Calculated properties

[r2SCAN+rVV10] low-density amorphous form of SiO2, one N2 molecule, at one cell's bottleneck, in a ring of 8 Si and 8 O atoms, centred 2.37 Å from the nearest atom of the undisturbed glass, closest contact N to O 2.64 Å (remark: not checked against measurements; the glass is a bond-switching model): gas permeation barrier, taken as the maximum insertion energy along the easiest path through the glass with respect to the free gas = 0.48 eV, activation energy for diffusion, from the most stable site to the top of the easiest path through the glass = 0.73 eV, ZPE correction to the permeation barrier = 0.05 eV